Computed values

compound & symmetry & system & functional & result \\
\hline
Ni3Si & Pm-3m & (111) surface & the study of adsorption in BEEF-vdW (on RPBE's structures) & BEEF-vdW ensemble uncertainty in the H adsorption energy 0.09 eV; BEEF-vdW ensemble uncertainty in the S adsorption energy 0.18 eV; BEEF-vdW ensemble uncertainty in the adsorption energy difference between H and S 0.11 eV \\
Sb4Te3S3 & Cm & - & r2SCAN+rVV10 & density ρ 5.56 g/cm3; energy relative to the most stable decomposition products 25 meV atom⁻¹; cohesive energy E$_c$ 2.99 eV/atom \\
TmPtCuSi2 & I-4m2 & - & DFT (r2SCAN) & formation energy from the elements -0.9 eV/atom \\
Fe1 Pt1 Sb4 (101) surface & P2/m & - & DFT (r2SCAN) & surface energy σ 1.0 J/m^2 \\
Li2 Si1 Zn1 & P6$_3$/mmc & - & DFT (r2SCAN) & formation energy E$_f$ of the most favorable swap defect between two different elements 1.11 eV \\
Hg1 Mg2 Se3 & Cc & - & the study of doping limits (r2SCAN+rVV10, against HSE06's band edges) & n-type pinning energy below the CBM -0.06 eV; p-type doping limit above the VBM 0.32 eV; lower of the two doping limits, each measured into the gap from its band edge -0.06 eV \\
Au4 Hf1 Mg1 & C2/m & - & DFT (r2SCAN) & density ρ 15.25 g/cm3; energy relative to the most stable decomposition products -40 meV atom⁻¹; cohesive energy E$_c$ 4.21 eV/atom; Fermi-level density of states 0.30 per eV per atom \\
B1 HfN (100) surface & - & - & DFT (r2SCAN) & H adsorption energy (r2SCAN) -0.70 eV \\
Cl6 Pb2 Sr1 & Pnma & - & DFT (r2SCAN) & average volume per atom 26 Å³/atom \\
Bi2 In2 Sn5 (311) surface & C2/m & - & r2SCAN+rVV10 & work function φ 4.1 eV \\
Au2 Be1 Se4 Si1 & I$\bar{4}$ & - & r2SCAN+rVV10 & formation energy from the elements -0.3 eV/atom \\
N2 Na1 Ta1 & R$\bar{3}$m & - & DD-r2SCANH with spin-orbit coupling & calculated E$_g$ 2.3 eV \\